Calculated properties

According to PET-MAD (a learned potential that was trained on r2SCAN), at its own relaxed structure and not DFT's, B2 OsTi has an E_f of -0.8 eV atom⁻¹.
At the revPBE level, zinc blende InSb shows a TO phonon wavenumber at the Brillouin zone centre of 160 cm⁻¹. In the lab, InSb (F-43m) shows a zone-centre TO phonon of 22.6 meV (300 K).